First-principles data

Formula & Symmetry & Case & experimental value & Method & Remark & Result \\
\hline
In-Ga-Zn oxide (amorphous, 1:1:2 metal atomic ratio) & - & O atom (neighbours Zn at 1.90 Å (which has 3 O), Zn at 2.01 Å (4 O), Zn at 2.05 Å (4 O), In at 2.26 Å (5 O); 2.4 Å from the defect) at an O vacancy (charge +1; the missing O was bonded to 1 In, 1 Ga and 2 Zn; nearest metals Zn at 1.8 Å, Zn at 2.1 Å, In at 2.1 Å, Ga at 2.4 Å and Zn at 3.5 Å) & - & HSE06 on r2SCAN geometries & not checked against measurements; a learned potential made the glass; it may ionize in a larger cell; this form is never the stable one in HSE06 & isotropic ¹⁷O hyperfine constant a$_{iso}$ -80.0 MHz; ¹⁷O HFC tensor principal value of least magnitude -66.0 MHz; intermediate-magnitude ¹⁷O A-tensor principal component -67.0 MHz; largest-magnitude principal value of the ¹⁷O hyperfine tensor -108 MHz \\
NHNH_ads on ruthenium (0001) & - & - & - & rev-vdW-DF2 & - & zero-point energy change on adsorption (ΔZPE) 0.07 eV; total net Bader charge summed over the adsorbate atoms -0.51 e; work function change upon adsorption at one adsorbate per 1.02 nm² -0.80 eV; highest harmonic wavenumber of the adsorbate 3334 cm⁻¹ \\
N replacing O, with added H, close to the interface of the a-SiO$_2$/a-InGaZnO$_4$ heterostructure, model no. 2 & - & 1.5 Å deep in a-InGaZnO$_4$, measured from interface 1 & - & HSE & one site in one model; the passivant doesn't stay bonded at the defect; its depth differs with its charge & spin-only total magnetic moment of the supercell, charge state +2 0.00 μ_B \\
InGaZnO$_4$ (IGZO) & P2/m & silicon replacing gallium next to a vacancy on the indium sublattice (SiGa–VIn), Ga and Zn ordered in rows, charge -1, spin 1/2, on the In site with 6 O at a mean 2.19 Å, about C1 symmetry, nucleus: Ga with 5 O at 1.87 to 2.15 Å, 4.79 Å from the atom with the most spin & - & PBEsol on HSE06 geometries & - & Voronoi spin population of the atom 0.000 electrons \\
the gas-phase reaction MoF5(OtBu) → MoF5 + OtBu & - & - & - & CCSD(T)//PBE0-D3(BJ) & not checked against measurements & bond-breaking enthalpy at 298 K 292.4 kJ/mol \\
HfSi (hafnium monosilicide) & Pnma & vacancy on the hafnium sublattice (VHf) & - & GGA-PBEsol & the same calculation in r2SCAN missed its lab check on diffusion in compounds & E$_m$ along b 3.40 eV; activation energy for diffusion along b (formation + migration), stoichiometric crystal at 300 °C 5.75 eV \\
non-crystalline HfO$_2$ with 6.7 surface OH groups per square nanometer & - & reaction O-H* + Ti(NMe2)4 → O-Ti(NMe2)3* + HNMe2 (Ti(NMe2)4 = tetrakis(dimethylamido)titanium), 1.19 nm² periodic slab model & - & rev-vdW-DF2//r2SCAN+rVV10 & r2SCAN+rVV10 missed its lab check on barriers; includes a rearrangement of the surface; one patch of a glass that a learned potential made; other bonds change too & E$_{TS}$ − E$_{IS}$, with the adsorbed state as initial state (IS) 0.10 eV \\
non-crystalline SiO$_2$ with 4.1 surface OH groups per square nanometer & - & tricarbonyl(trimethylenemethane)ruthenium adsorbed on a full inhibitor layer of trimethoxy(propyl)silane (bound by Si(nPr)(OMe)3 + H* → SiC5H13O2* + CH4O; 2.8 per nm²), less one molecule per cell,, surface cell area 1.45 nm², p = 10 Pa & - & transition-state theory on r2SCAN+rVV10 & not checked against measurements; one patch of a glass that a learned potential made; the slab has a lower form; with estimated vibrations & common logarithm of the fraction of sites occupied by the intact molecule at equilibrium at 250 °C, disregarding reactions -6.4 \\
Cu (copper) & Fm$\bar{3}$m & step along [011] on the (100) surface, one atomic layer in height, derived from (11 $\bar{1}$ 1) without reconstruction, steps separated by terraces of width 13.9 Å & - & GGA-PBEsol & the same calculation in r2SCAN+rVV10 missed its lab check & step energy per repeat unit along the edge 161 meV; step energy per unit length 63.8 meV/Å \\
amorphous Si$_3$N$_4$ film surface with NH$_2$ and NH site densities of 4.3 and 4.3 nm⁻², respectively & - & reaction [C5H7O2]* + MoOF4 → F* + [C5H7O2]MoOF3 at a full inhibitor layer of acetylacetone (enol) (bound by Hacac + NH2* → C5H7O2* + NH3; 3.4 per nm²), 1.16 nm² periodic slab model & - & optB88-vdW//r2SCAN+rVV10 & not checked against measurements; its edge-sharing tetrahedra may be unusually reactive; one patch of a glass that a learned potential made; the slab has a lower form & transition-state level, with the zero of energy at the separated reactants 1.87 eV; E$_{TS}$ − E$_{IS}$, with the adsorbed state as initial state (IS) 3.15 eV; reaction energy before product desorption, relative to the separated reactants -0.72 eV; ΔE$_r$ for non-interacting reactants going to non-interacting products -0.56 eV \\
clean W(110) & - & trichloro(cyclopentadienyl)hafnium adsorbed on a full inhibitor layer of acetic acid (bound by AcOH → C2H3O2* + ½ H2; 7.4 per nm²), surface cell area 1.48 nm², p = 10 Pa & - & transition-state theory on rev-vdW-DF2//r2SCAN+rVV10 & not checked against measurements; with estimated vibrations & common logarithm of the fraction of sites occupied by the intact molecule at equilibrium at 250 °C, disregarding reactions -9.9 \\
amorphous In-Zn oxide (In:Zn = 1:5) & - & Zn atom (bonded to 4 O at 1.93 to 2.05 Å) (the 3rd highest in coupling of 3 such), defect-free, quenched sample 2 & - & r2SCAN with semicore states & such values missed their lab check; a learned potential made the glass & ⁶⁷Zn quadrupolar coupling constant C_Q -17.6 MHz \\
the reaction N2* → 2 N* on Ir(111) precovered with 3.9 NH per nm² & - & 1.03 nm² cell & - & harmonic transition-state theory on r2SCAN+rVV10//rev-vdW-DF2 & the same calculation in rev-vdW-DF2 missed its lab check on clean surfaces' barriers; the layer rearranges into a lower form than its reference; the barrier may be far too high, as the path may not begin at the reactant's lowest pose; counts from the reactant's rearranged layer; the top may be too high, as its layer is in a higher form than the reactant's; the search may have missed a lower arrangement of the layer & log10 of the rate constant of the forward reaction in s⁻¹ at 200 °C -19.6; log10 of the rate constant of the forward reaction in s⁻¹ at 300 °C -14.1; log10 of the rate constant of the forward reaction in s⁻¹ at 400 °C -10.2; log10 of the reverse rate constant in s⁻¹ at 300 °C, per site at unit coverages -9.9 \\
Ru atom inserted into amorphous HfSiO$_4$ & - & charge state -1, E$_F$ at midgap, averaged over the lowest-energy site of each cell & - & r²SCAN & not checked against measurements; a learned potential made the glass & solution energy relative to bulk Ru 4.44 eV; solution energy referenced to the isolated Ru atom -1.83 eV \\
diamond cubic silicon & - & interstitial rhenium atom (Re$_\text{i}$), N↑ − N↓ equivalent to 1 μB at q = 0 and 2 μB at q = -1 & Si (Fd-3m): defect level below the conduction band 0.07 eV (for Re, acceptor, probably interstitial), defect level below the conduction band 0.07 eV (for Re, acceptor, interstitial, DLTS) & DD-r2SCAN & the spin is unsure & trap level E$_t$ − E$_v$ (0/-) 1.01 eV; trap depth E$_c$ − E$_t$ (0/-) 0.14 eV \\
AlH$_3$(N(CH$_3$)$_3$)(ads) → AlH$_3$(ads) + N(CH$_3$)$_3$(ads) on RhAl(110) (Al/Rh-terminated) & - & - & - & r2SCAN+rVV10//rev-vdW-DF2 & this method puts whole depositions too far uphill & energy of reaction with all species adsorbed separately 0.36 eV \\
Mo(110)-(2×1)-O (θ = 1/2, 3-fold hollow sites) & - & C atom (in C8H8O2Ru; bonded to O and Ru, and to 3 Mo of the surface) of reacted tricarbonyl(1,3-cyclohexadiene)ruthenium (split into C8H8O2Ru (on Mo and O) and CO (on Mo)), surface coverage 0.89 nm⁻² & - & r2SCAN ΔSCF on r2SCAN+rVV10 geometries & not checked against measurements; other products may be lower & core-level C 1s binding-energy shift (relative to C bonded to O and Ru in gaseous Ru(chd)(CO)3, after adding the adsorbate-free surface's work function) -2.71 eV; initial-state part of the C 1s shift (relative to C bonded to O and Ru in gaseous Ru(chd)(CO)3, after adding the adsorbate-free surface's work function) 0.70 eV; final-state (screening) part of the C 1s shift (relative to C bonded to O and Ru in gaseous Ru(chd)(CO)3, after adding the adsorbate-free surface's work function) -3.41 eV \\
gas-phase reaction ReCp(CO)2(N2) → ReCp(CO)2 + N2 & - & - & - & PBE0-D3(BJ) & - & Re-N bond distance to the departing ligand in the reactant complex 1.967 Å; overall Wiberg-Mayer bond order between the leaving ligand and the rest of the complex 0.71; relaxed force constant of the cleaved bond, before cleavage 270 N/m; net charge on the dissociating ligand in the undissociated reactant from Bader analysis -0.28 e; vertical electronic dissociation energy (unrelaxed fragments) 183 kJ/mol \\
gas-phase EI fragmentation HfF(NH$_2$) + e⁻ → [Hf(NH$_2$)]⁺ + F + 2e⁻ & - & - & - & PBE0-D3(BJ)//ωB97X-D3(BJ) & not checked against measurements; the spin-orbit correction may lower a closed shell slightly too much & 0 K thermochemical limit for the reaction 12.96 eV \\
2H-aluminum nitride & - & vacancy on N's site, q = +3, defect density 1×10²⁰ cm⁻³, without phonon-carrier scattering & - & HSE06 (partly with r2SCAN force constants) + T-matrix and Boltzmann transport & the same calculation in r2SCAN missed its lab check on dopants that give free carriers; the defect's scattering is probably a little low; a lower structure may have been missed; this charge state may not be the stable one & mode-averaged phonon-defect scattering rate at ν = 2 THz 1.2 ns⁻¹; mode-averaged phonon-defect scattering rate at ν = 3 THz 6.7 ns⁻¹; mode-averaged phonon-defect scattering rate at ν = 4 THz 25 ns⁻¹; mode-averaged phonon-defect scattering rate at ν = 6 THz 220 ns⁻¹; mode-averaged phonon-defect scattering rate at ν = 8 THz 190 ns⁻¹; mode-averaged phonon-defect scattering rate at ν = 12 THz 150 ns⁻¹ \\
wz-AlN with a cation-site Sc concentration of 33.3% & - & (0001) film, -1% epitaxial strain, one Al$_{32}$Sc$_{16}$N$_{48}$ SQS supercell & - & r2SCAN+rVV10 & - & mean Born effective charge of aluminum at right angles to the c axis 2.63 e; mean c-axis Born effective charge of Al 2.75 e; mean Born effective charge of scandium at right angles to the c axis 3.01 e; mean c-axis Born effective charge of Sc 3.20 e; mean Born effective charge of nitrogen at right angles to the c axis -2.76 e; mean c-axis Born effective charge of N -2.90 e \\
CH$_2$CHCHCH$_2$O + O → CH$_2$CHCHCHO + OH reaction with all species adsorbed on Rh(211) & - & - & - & r2SCAN+rVV10//rev-vdW-DF2 & the same calculation in rev-vdW-DF2 missed its lab check; the slab's lower magnetic state isn't used & transition-state energy relative to the separately adsorbed reactants 1.35 eV \\
Ir_3 cluster on the clean α-MoO$_3$(010) surface & - & minimum-energy configuration found, non-reacted with the surface & - & r2SCAN+rVV10 & this method missed its lab check & per-atom dissociation energy of the supported cluster into isolated adatoms 0.43 eV; energy per metal atom referenced to the bulk phase of the metal 2.85 eV; E$_{bind}$ per atom, free-atom reference (positive = stable) 4.72 eV \\
the reaction Ta(HCl)(NH)Cl2* → Ta(NH)Cl2* + HCl* on N-terminated ε-TaN(10-11) & - & - & - & rev-vdW-DF2 & this method missed its lab check; a reactant or product has no intact minimum & energy barrier for the surface reaction from the adsorbed initial state 0.57 eV \\
a 6-atom Ru cluster on monolayer WS2 & - & unreacted with the surface & - & rev-vdW-DF2 & the same calculation in r2SCAN+rVV10 missed its lab check; its magnetic state differs between methods; the flat form isn't level & energy of the heaped or upright form less the flat-lying form -1.76 eV \\
isolated N⁰–Rb⁰ atom pair & - & lowest-energy electronic solution found, head-on encounter, energy as E$_{CM}$ & - & scalar-relativistic Hartree-Fock & not checked against measurements & classical turning point at 1000 eV 0.4087 Å; classical turning point at 3000 eV 0.2605 Å \\
isolated Pt⁰–Pb⁰ atom pair & - & lowest unrestricted SCF solution located & - & scalar-relativistic PBE0 & unlike r2SCAN's & N↑ − N↓ at 0.5 Å separation 2; N↑ − N↓ at 1.5 Å separation 0.00 \\
N vacancy near the interface of SiO$_2$ on the polar faces of GaN & - & 1.3 Å into the GaN from interface 1, the Ga face, (0001), of GaN against SiO2, total charge +2, reaction: H in the N vacancy → the vacancy + H on a nearby anion & - & r2SCAN + harmonic transition-state theory & one path at one site in one model; only H's modes are counted; no tunnelling; not checked against measurements & ratio of forward rate constants for H and D, k$_f$(H)/k$_f$(D), at 125 °C 1.6; ratio of forward rate constants for H and D, k$_f$(H)/k$_f$(D), at 400 °C 1.5; reverse H/D kinetic isotope effect at 125 °C 5.1; reverse H/D kinetic isotope effect at 400 °C 2.7 \\